First-principles data

Within GAM, neutral antisite I on the Pt sublattice (IPt) in a sheet of AcPtI (24-atom cell) (remark: doubtful) is found to have a total spin magnetic moment of the cell of 1 Bohr magnetons.
In2AsSb in I-42d was studied in r²SCAN+D3(BJ), where its theoretical gap between the highest occupied and lowest unoccupied levels equals 0.026 eV.
Neutral antisite Ta on the Nb sublattice (TaNb) in Ti2Ta5Nb in No. 139 (32-atom cell) was studied in HSE12s, where its N(E) within ~0.4 eV of EF equals 1.265 states/eV per atom.
Within GGA-PBEsol, RuCoCu in P-3m1 is found to have a unit cell dimension a of 2.575 Å, a length of lattice vector c of 12.42 Å, a mass density of 10.41 g/cm³, a mean nearest-neighbour (NN) spacing of 2.497 Å and a closest atom–atom distance of 2.458 Å.
Within BEEF-vdW, a thin (100)-oriented layer of TiRhSi (about 12 Å thick, with Ta for the outermost Ti) is found to have a N(E) within ~0.2 eV of EF of 0.679 states/eV per atom.
A neutral vacancy on the Sr sublattice (VSr) in Ba5Sr4 in No. 139 (27-atom cell, Ba-rich) was studied in OFR2 (remark: doubtful: it includes the strain energy of another functional's geometry), where its E_form equals 0.97 eV.
Within MACE-MPA-0 (machine-learned potential), Sc2AlN3 in No. 12 is found to have an E_f of -1.65 eV per atom.
A Pb-on-Al substitution (PbAl) (site 6 of 6) in Al8P7As in No. 38 (1 in 16) was studied in DFT-LDA, where its theoretical largest eigenvalue gap in the neighborhood of the Fermi level equals 0.804 eV and its theoretical gap between the highest occupied and lowest unoccupied levels equals 0.000 eV.
Within optPBE-vdW, the (010) surface plane of AgCuAl in No. 11 (6.6 Å film) (remark: doubtful: it includes the strain energy of another functional's geometry) is found to have an E_surf of 0.94 J m-2.
The (010) surface plane of TiRh in No. 63 (9.3 Å film) was studied in HSE06 hybrid DFT, where its theoretical energy band gap equals 0.00 eV. Experimentally, bulk TiRh (phase not stated) has a band gap of 0 eV (a metal, no gap).
Within AM05, a neutral vacancy on the Au sublattice (VAu) in AuCu2InS4 in No. 121 (32-atom cell) (remark: doubtful: the average over energy may be far from the value at the Fermi level itself, and can even change the other way) is found to have a N(E) within ~0.4 eV of EF of 0.626 states/eV per atom.
Within MACE-MPA-0 (machine-learned potential), Nb6ON5 in I4/mmm is found to have an average volume per atom of 13.1 Å³ per atom.
Within HSE06 hybrid DFT, a W-on-Ti substitution (WTi) (site 1 of 2) in Ti4TaNb3Ru8 in No. 166 (8.33% W) is found to have a N(E) within ~0.4 eV of EF of 0.325 states/eV per atom.
Nb2Co2In in No. 127 was studied in MS-B86bl, where its N(E) within ~0.2 eV of EF equals 0.726 states/eV per atom.
ZrNi2Si2 in No. 139 was studied in r²SCAN+SOC, where its N(E) within ~0.4 eV of EF equals 0.584 states/eV per atom.
SnPt4Se10 in No. 164 was studied in HSE06+D3(BJ), where its N(E) within ~0.4 eV of EF equals 0.087 states/eV per atom.
Within HSE06 hybrid DFT, MgLaNi2P2 in P-3m1 (remark: doubtful: it includes the strain energy of another functional's geometry) is found to have an E_f of -0.99 eV per atom.
Within r2SCAN meta-GGA, the (001) surface of LaO in I-43m (11.1 Å film) is found to have a work function φ of 2.38 eV.
Zr5GeN8 in No. 82 was studied in TM, where its effective mass of electrons equals 0.29 m0.
Within PET-MAD-S 1.6 (machine-learned potential), Cs2AgAs in No. 63 is found to have an isotropic shear modulus μ (Hill approximation) of 9.32 GPa, a Hill Young's modulus EH of 23.79 GPa, a VRH Poisson's ratio of 0.277, a longitudinal wave velocity of the polycrystalline aggregate of 2.445 km s⁻¹, a transverse elastic wave velocity in the polycrystal of 1.359 km s⁻¹ and a Debye characteristic temperature from elastic data of 135.3 K.
A Li-on-Pd substitution (LiPd) in PdAu3 in No. 194 (1 in 6) was studied in r²SCAN+rVV10 (remark: doubtful), where its substitutional energy equals -1.07 eV.
Ta2VRu5 in No. 55 was studied in GGA-PBEsol, where its N(E) within ~0.4 eV of EF equals 0.570 states/eV per atom, its isotropic shear modulus μ (Hill approximation) equals 119.8 GPa, its Hill Young's modulus EH equals 315.3 GPa, its VRH Poisson's ratio equals 0.316, its longitudinal wave velocity of the polycrystalline aggregate equals 5.795 km s⁻¹ and its transverse elastic wave velocity in the polycrystal equals 3.006 km s⁻¹.
Within SCAN+rVV10, Zr7C3N4 in Cm is found to have a N(E) within ~0.4 eV of EF of 0.227 states/eV per atom.
Within GGA-PBEsol, a neutral Ba-on-Mn antisite in Ba2MnZn2As2O2 in I4/mmm (36-atom cell, from the pure elements) is found to have an E_form of -1.35 eV.
Within r2SCAN meta-GGA, the (110) surface of Sc2InAlN4 in P4/mmm (8.9 Å film) is found to have a valence band maximum below the vacuum level of 3.97 eV.
A neutral vacancy on the O sublattice (VO) (site 6 of 6) in LiFeO3 in No. 1 (30-atom cell) was studied in r2SCAN meta-GGA (remark: not the ground state), where its mean outward relaxation of the nearest neighbours around the defect equals 0.194 Å and its max. displacement of host atoms equals 0.468 Å.
A thin (110)-oriented layer of Ta5Nb4Pt (about 9 Å thick ({110} on the underlying cubic axes)) was studied in r2SCAN meta-GGA, where its N(E) within ~0.2 eV of EF equals 1.027 states/eV per atom.
A N-on-As substitution (NAs) in SC16 GaAs in No. 205 (1 in 16) was studied in HSE06 hybrid DFT (remark: doubtful: it includes the strain energy of another functional's geometry), where its substitutional energy equals 1.34 eV.
Hf3Zr3PdSb2 in No. 157 was studied in GGA-PBEsol, where its N(E) within ~0.4 eV of EF equals 0.667 states/eV per atom.
In7PAs4Sb2 in No. 160 was studied in r2SCAN meta-GGA, where its unit cell dimension a equals 4.389 Å and its length of lattice vector c equals 75.40 Å.
Within optB88-vdW, the (100) surface plane of Mg2PtPd3 in No. 65 (4.0 Å film) (remark: doubtful) is found to have a N(E) within ~0.2 eV of EF of 0.702 states/eV per atom.
Within DFT-LDA, Ni5AlS2 in No. 139 is found to have a theoretical energy band gap of 0.00 eV.